Task: estimate the r²SCAN result for an O vacancy near the interface of amorphous Al2O3 on the (001) surface of bixbyite In2O3 (2.4 Å into the bixbyite In2O3 from interface 1, total charge 0, reaction: the O vacancy + H2 → 2 H on its cations) (remark: one path at one site in one model; the products have a lower arrangement; not checked against measurements).
Answer: reverse barrier 1.31 eV and reaction energy (final less initial state) -0.91 eV

Task: estimate the HSE06 result for regular O site near the interface between amorphous InGaZnO4 and amorphous SiO2 on top of it (2.2 Å into the amorphous InGaZnO4 from interface 2, total charge +1, reaction: O-H → H on another O, sought towards the channel's middle) (remark: one path at one site in one model; the products have a lower arrangement; not checked against measurements).
Answer: reverse barrier 0.49 eV and reaction energy (final less initial state) 0.20 eV

Q: What does HSE06 give for a Si dangling bond (backed by two Si and one Ge, a centre of the Pb family) near the interface of SiO2 on Si0.75Ge0.25(001) coherently strained to Si (0.9 Å into the Si0.75Ge0.25 from interface 1, total charge -1, reaction: Si-H + H in a bond of the channel → bare Si + H2) (remark: one path at one site in one model; the bonds that change differ from those named; the products have a lower arrangement; this method missed its lab check)?
A: The reverse barrier is 0.76 eV and the reaction energy (final less initial state) is 0.17 eV.

Q: What does ωB97M-V//r2SCAN+rVV10 give for the etch step (*NH)(*O)2SiF + H(g) → (*O)2SiHF + *NH• (H• breaking the Si-N back bond, from the Si side; NH in place of one of the site's O neighbours) on α-cristobalite SiO2(101) with 4.9 single Si-OH groups per nm² (1.63 nm² cell) (remark: r2SCAN+rVV10 missed its lab check on barriers; semilocal DFT tends to lower or remove radicals' barriers; the product is barely a minimum; the saddle may be that of another motion)?
A: The reverse barrier is 0.00 eV.